Q: What does r2SCAN+rVV10 on rescaled r2SCAN geometries give for He bound to the Ti vacancy in Al1 N2 Ti1 [I4$_{1}$/amd] (6 N adjacent to He, one Al atom relocated from its regular position to one of the Ti sites) (remark: not checked against measurements; the lone vacancy reconstructs, with one Al atom moved from its own site to a site of Ti)?
A: The interstitial He–vacancy binding energy without zero-point correction (positive = attractive) is 4.03 eV and the vacancy trap binding energy for the helium interstitial (attraction positive, r2SCAN ZPVE included) is 4.08 eV.